Simulation summary

Q: What does G0W0@r²SCAN + r²SCAN+rVV10 relaxation energies give for interstitial iron (Feᵢ) in molybdenite (MoS₂) (No. 194) (remark: a lower state may be missing; less sure for a partly filled d or f shell; a charge may not be stable; not converged with the cell's size; not checked against measurements)?
A: The (-/2-) level relative to the valence band maximum is 1.40 eV.

Q: What does r²SCAN with HSE06 band edges give for interstitial nitrogen (Nᵢ) in ZrHfO₄ (No. 65) (remark: a lower state may be missing; a charge may not be stable; the host's gap may be too narrow)?
A: The (2+/+) level relative to the valence band maximum is 1.59 eV, the (2+/+) level's depth below the conduction band minimum is 3.71 eV, the (+/0) level relative to the valence band maximum is 1.83 eV, the (+/0) level's depth below the conduction band minimum is 3.47 eV, the (0/-) level relative to the valence band maximum is 2.00 eV and the (0/-) level's depth below the conduction band minimum is 3.29 eV.

Q: What does hybrid DFT (HSE06) give for an oxygen monovacancy (V_O) in monoclinic ZrO₂ (O site type: 4 × Zr at mean 2.21 Å, spin polarization 0 μB at q = 0 and 1 μB at q = -1)?
A: The (0/-) level relative to the valence band maximum is 5.01 eV and the (0/-) level's depth below the conduction band minimum is 0.28 eV.

Task: estimate the HSE06 on r²SCAN geometries result for an added Mg atom in a-Si₂N₂O (mean of per-cell minimum-energy sites) (remark: not checked against measurements; a learned potential made the glass; the guest binds to a flaw of the glass in some cells).
Answer: (2+/0) level relative to the valence band maximum 2.05 eV

Q: What does G0W0@r²SCAN + r²SCAN relaxation energies give for an yttrium-on-carbon substitution (Y_C) in 4H-SiC (No. 186) (at the 2a Wyckoff position with 4 Si nearest neighbours, average distance 1.89 Å) (remark: less sure for a partly filled d or f shell; the host's gap may be too narrow; not converged with the cell's size; not checked against measurements)?
A: The (2+/+) level relative to the valence band maximum is 2.15 eV.

Task: estimate the hybrid DFT (HSE06) result for a sulfur monovacancy (V_S) in cubic ZnS (charge-state-specific ground-state geometry) (remark: not checked against measurements).
Answer: (0/-) level relative to the valence band maximum 3.15 eV, d(ET − EV)/dp, 0/-1 level -30 meV/GPa and linear pressure coefficient of E_CBM − ε(0/-1) 93 meV/GPa

Q: What does hybrid DFT (HSE06) give for a cadmium-on-aluminum substitution (Cd_Al) in AlAs (remark: may be too deep; a less sure level; not checked against measurements)?
A: The (0/-) level relative to the valence band maximum is 0.46 eV and the (0/-) level's depth below the conduction band minimum is 1.63 eV.

Q: What does r²SCAN with HSE06 band edges give for As on Zn's site in wurtzite ZnO (P63mc) (remark: an unsure finite-size correction; the host's gap may be too narrow)?
A: The (3+/+) level relative to the valence band maximum is 1.56 eV and the (3+/+) level's depth below the conduction band minimum is 0.99 eV.

Task: estimate the hybrid DFT (HSE06) result for an arsenic-on-oxygen substitution (As_O) in alpha-quartz SiO₂ (No. 154) (remark: the carriers may be the host's own; a charge may not be stable; the host's gap may be too narrow; not checked against measurements).
Answer: (4+/3+) level relative to the valence band maximum 0.52 eV and (4+/3+) level's depth below the conduction band minimum 7.31 eV

Task: estimate the r²SCAN+rVV10 with spin–orbit coupling result for Cr_Se point defect in suspended monolayer 2H-MoSe₂ (remark: such values missed their lab check).
Answer: (+/0) level relative to the valence band maximum 0.08 eV, (+/0) level's depth below the conduction band minimum 1.38 eV, CTL (+1/0) w.r.t. vacuum -5.40 eV, (0/-) level relative to the valence band maximum 0.95 eV, (0/-) level's depth below the conduction band minimum 0.51 eV and CTL (0/-1) w.r.t. vacuum -4.53 eV

Q: What does r²SCAN+rVV10 with HSE06 band edges give for interstitial Si in h-BN (P63/mmc) (remark: a lower state may be missing; an unsure finite-size correction; the host's gap may be too narrow)?
A: The (2+/+) level relative to the valence band maximum is 2.28 eV and the (2+/+) level's depth below the conduction band minimum is 3.24 eV.

Task: estimate the r²SCAN with HSE06 band edges result for As on F's site in rhombohedral YOF (R-3m) (remark: the host's gap may be too narrow).
Answer: (2+/+) level relative to the valence band maximum 3.02 eV, (2+/+) level's depth below the conduction band minimum 3.62 eV, (+/0) level relative to the valence band maximum 3.47 eV, (+/0) level's depth below the conduction band minimum 3.17 eV, (0/-) level relative to the valence band maximum 3.91 eV and (0/-) level's depth below the conduction band minimum 2.73 eV

Task: estimate the DD-RSH-CAM result for interstitial ruthenium (Ruᵢ) in gamma-InSe (remark: a lower state may be missing; less sure for a partly filled d or f shell; this method missed its lab check).
Answer: (+/0) level relative to the valence band maximum 0.44 eV, (+/0) level's depth below the conduction band minimum 1.00 eV, (0/-) level relative to the valence band maximum 1.24 eV and (0/-) level's depth below the conduction band minimum 0.21 eV

Q: What does G0W0@r²SCAN + r²SCAN relaxation energies give for interstitial ruthenium (Ruᵢ) in sinoite (Si₂ON₂) (remark: a lower state may be missing; less sure for a partly filled d or f shell; the host's gap may be too narrow; not converged with the cell's size; not checked against measurements)?
A: The (+/0) level relative to the valence band maximum is 4.02 eV, the (0/-) level relative to the valence band maximum is 4.53 eV and the (-/2-) level relative to the valence band maximum is 4.92 eV.

Task: estimate the HISS result for a copper-on-hafnium substitution (Cu_Hf) in monoclinic HfO₂ (No. 14) (total magnetization (μB): 2 for q = -1, 1 for q = -2, metastable minimum for q = -1) (remark: this method missed its lab check).
Answer: (-/2-) level relative to the valence band maximum 1.85 eV and (-/2-) level's depth below the conduction band minimum 4.72 eV

Q: What does DD-RSH-CAM give for interstitial tungsten (Wᵢ) in rutile SnO₂ (No. 136) (remark: a lower state may be missing; spin-orbit coupling matters here, and is left out; less sure for a partly filled d or f shell; a charge may not be stable; the host's gap may be too wide; the guest may have taken a host atom's site; this method missed its lab check)?
A: The (5+/4+) level relative to the valence band maximum is 2.14 eV and the (5+/4+) level's depth below the conduction band minimum is 2.01 eV.